Computed values

harmonic transition-state theory on r2SCAN+rVV10//rev-vdW-DF2 gives the reaction cyclo[C(CHC)CHCHCHCH]* → CHCHCHC(CH)CHC* on Ru(0001) (remark: the same calculation in rev-vdW-DF2 missed its lab check on barriers) a log10 of the forward rate constant in s⁻¹ at 200 °C of 2.5, a log10 of the forward rate constant in s⁻¹ at 300 °C of 4.3, a log10 of the forward rate constant in s⁻¹ at 400 °C of 5.5 and a base-10 logarithm of the reverse reaction rate constant in s⁻¹ at 300 °C of 5.7.
r2SCAN+rVV10 predicts that SO2 adsorbed on bare TiSi2(001), Strukturbericht type C54 (non-dissociative adsorption, θ = 0.64 nm⁻²) (remark: not checked against measurements; the thin slab distorts; the surface is metastable, as it has a lower form; at best metastable, as a reacted form is lower in r2SCAN+rVV10) has an adsorbate binding energy Eb (more negative = stronger binding) of -3.45 eV.
HSE06 on r2SCAN geometries gives an O atom (neighbours Ga at 1.83 Å (which has 4 O), Ga at 1.97 Å (5 O), Zn at 2.00 Å (3 O); 3.5 Å from the defect) at an O vacancy holding one H (charge 0; as H on metal; the missing O was bonded to 3 Ga; nearest metals Ga at 1.8 Å, Ga at 1.9 Å, Ga at 2.8 Å, Ga at 2.9 Å and Zn at 3.4 Å) in amorphous Ga-Zn oxide (Ga:Zn = 5:1) (remark: not checked against measurements; a learned potential made the glass; the structure isn't a minimum in HSE06; this form is never the stable one in HSE06) a ¹⁷O isotropic hfcc of -26.7 MHz, a principal ¹⁷O hyperfine coupling constant of smallest magnitude of -21.4 MHz, a principal ¹⁷O HFCC (middle in magnitude) of -21.4 MHz and a ¹⁷O hyperfine coupling Azz (largest-magnitude principal value) of -37.3 MHz.
r²SCAN gives an O atom (bonded to 1 In, 1 Ga and 1 Zn; 3.93 Å from the defect) at interstitial H (charge -1; as a hydroxyl; nearest metals Zn at 2.6 Å, Zn at 2.6 Å, Ga at 2.6 Å, Ga at 2.6 Å and In at 2.9 Å) in amorphous 1:1:2 indium-gallium-zinc oxide (remark: such values missed their lab check; a learned potential made the glass; metals trap two of the electrons, and in HSE06 such forms are almost never as stable as charge +1; includes a lasting rearrangement of the glass; the sign means little, as η is near 1) a NQCC C_Q for ¹⁷O of -3.55 MHz and an EFG tensor asymmetry of 0.90.
rev-vdW-DF2 gives the reaction CH3CCH3* → CH3CCH2* + H* on Si-terminated NiSi2(111) (remark: this method missed its lab check) an activation barrier relative to the adsorbed reactant of 0.44 eV.
r²SCAN predicts that an O atom (bonded to 1 In and 2 Ga; 3.88 Å from the defect) at interstitial H (charge +1; as a hydroxyl; nearest metals Ga at 2.5 Å, In at 2.7 Å, In at 2.8 Å, Ga at 3.1 Å and In at 3.1 Å) in amorphous form of InGaZnO4 (remark: not checked against measurements; a learned potential made the glass; without the cell's charged background, about 0.2 eV higher per unit of positive charge; with the core hole its sign may differ) has an initial-state contribution to the O 1s binding energy shift from the average over O atoms in the defect-free film of 0.29 eV and an initial-state O 1s core-level binding energy shift relative to the same atom in the defect-free structure of 0.05 eV.
r2SCAN with HSE06 band edges predicts that Au on Si's site in 3C-SiC (F-43m) (remark: spin-orbit coupling matters here, and is left out; less sure for a partly filled d or f shell) has a trap level Et − Ev (0/+) of 0.83 eV, a trap depth Ec − Et (0/+) of 1.40 eV, a trap level Et − Ev (-/0) of 1.84 eV and a trap depth Ec − Et (-/0) of 0.38 eV.
rev-vdW-DF2 on r2SCAN+rVV10 geometries predicts that one Mo atom on free-standing monolayer 1T-HfSe2 with one Se vacancy in the upper face (remark: not checked against measurements) has an out-of-plane diffusion barrier across the sheet from the top side, from the landing site of 1.27 eV and a through-layer migration barrier for an atom landing on the lower face, relative to its landing site of 1.50 eV.
CCSD(T)//ωB97X-D3(BJ) predicts that the gas-phase dissociation SnH3I → SnH2I + H (remark: not checked against measurements) has a bond dissociation energy D_0 of 3.10 eV.
unimolecular rate theory on r2SCAN-D4//PBE0-D3(BJ) gives gaseous C2H2 (10 Pa in 100 Pa N2) (remark: the same calculation in ωB97M-V missed its lab check on main-group rates; faster routes may be missing) a log10 of the upper-bound overall first-order rate of one-step unimolecular decomposition in s⁻¹ at 100 °C of -62.4, a log10 of the upper-bound overall first-order rate of one-step unimolecular decomposition in s⁻¹ at 200 °C of -46.5, a log10 of the upper-bound overall first-order rate of one-step unimolecular decomposition in s⁻¹ at 300 °C of -36.2 and a log10 of the upper-bound overall first-order rate of one-step unimolecular decomposition in s⁻¹ at 400 °C of -29.0.
PBEsol ΔSCF on r2SCAN geometries predicts that a complex of silicon on the hafnium site and a vacant oxygen site (SiHf–VO) in monoclinic HfO2 (P21/c) (charge -2, on the O site with 3 Hf at 2.04 to 2.14 Å, atom: Si with 2 O at 1.76 to 1.79 Å and 1 Hf at 2.81 Å, part of the defect) (remark: such values missed their lab check; the frozen core may make Si's shifts 10 to 20% too large) has a Si 2p BE shift referenced to the silicon-on-hafnium defect with charge 0 of -3.80 eV.
HSE06 on r2SCAN geometries gives an O atom (bonded to 2 Ga at 1.76 to 1.80 Å) in amorphous Ga-Zn-O with Ga:Zn = 2:1 (defect-free quenched configuration #1) (remark: such values missed their lab check; a learned potential made the glass) a NQCC C_Q for ¹⁷O of 5.07 MHz.
ωB97M-V/SMD//B3LYP-D4 predicts that the aqueous cleavage of the Si-Ge bond of SiH(GeH3)2-GeH3 (a cluster model of SiGe) by water (3 further explicit waters, in pure water, associative path) (remark: this method missed its lab check) has a Gibbs free energy of the reactant complex relative to the separated reactants at 25 °C of 20.8 kJ mol⁻¹, a ΔG(INT1, adduct) at 25 °C relative to separated reactants of 119.6 kJ mol⁻¹, a ΔG(separated reactants → Int2) at 25 °C, with the bond cleaved and a new substituent on the central atom of 104.7 kJ mol⁻¹, a Gibbs energy ΔG of transition state 3 (involving 2 hydrogen transfers) at 25 °C referenced to the reactants at infinite separation of 111.6 kJ mol⁻¹ and a Gibbs energy ΔG of the post-reactive complex relative to the reactants at infinite separation (25 °C) of -24.4 kJ mol⁻¹.
transition-state theory on ωB97M-V//r2SCAN+rVV10 gives MoO2Cl2 adsorbed on hydroxylated ZrO2(-111) in the monoclinic phase, with 4.5 bridging OH/nm² (1.33 nm² surface unit cell, gas-phase pressure of 10 Pa) (remark: not checked against measurements; includes a rearrangement of the surface) a log10 θeq of the intact molecule at 250 °C, neglecting reactions of 0.0.
r2SCAN+rVV10 predicts that a freestanding (100)-oriented Hf0.5Zr0.5O2 thin film 6 cation layers thick, cut from the ferroelectric orthorhombic Pca2_1 phase (bare slab strained biaxially to +1.5%, with c as the polar axis and Hf planes alternating with Zr planes) (remark: not checked against measurements; it may have no barrier to the lower form; only metastable) has a relative polar displacement (film center/bulk, along P_bulk) of 81 %, a magnitude of the in-plane cation–anion polar displacement at the film center of 0.225 Å and a cation off-centering with respect to the anion sublattice in the middle of the film, toward the positive face of 0.006 Å.
r2SCAN on HSE06 geometries gives a complex of fluorine on the oxygen site and a vacant aluminum site (FO–VAl) in alpha-Al2O3 (R-3c) (charge 0, spin 1, about C1 symmetry, nucleus: O with 4 Al at 1.86 to 2.07 Å, 2.29 Å from the atom with the most spin) a ¹⁷O NQCC of 3.31 MHz and a Voronoi spin population of the atom of 0.147 electrons.